DFT results

Within r2SCAN meta-GGA, the point defect Zn_Ag (site 1 of 2) in tetragonal BeAg2SiSe4 [No. 82] (substitution level 1/10) is found to have an energy of substitution of 1.02 eV.

Within r2SCAN+rVV10, BaRa3Te4 [Pm-3m] is found to have an electron band mass of 0.39 mₑ.

Within r2SCAN meta-GGA, a (11-20) slab of hexagonal HfCu2 [No. 191] (d_slab = 8.4 Å) is found to have a mean distance to the closest neighbouring atom of 2.546 Å, a vertical distance between the film's topmost and bottommost nuclei of 6.364 Å and a minimum interatomic distance of 2.387 Å.

A (010) slab of orthorhombic BaPdCl4 [No. 60] (d_slab = 6.2 Å) was studied in r2SCAN+D3(BJ), where its ionisation energy equals 5.89 eV.